Calculated properties

formula & symmetry & method & C$_{abs}$/V of a small sphere in water (400–700 nm) [μm²/μm³] & C$_{abs}$/V of a small sphere in water (700–1350 nm) [μm²/μm³] \\
\hline
intermetallic Ta$_2$IrPd$_6$ & C2/m & DFT (r2SCAN) & 10 & 3.9 \\
intermetallic In$_7$Sn$_4$Bi & C2/m & DFT (r2SCAN) & 5.4 & 1.8 \\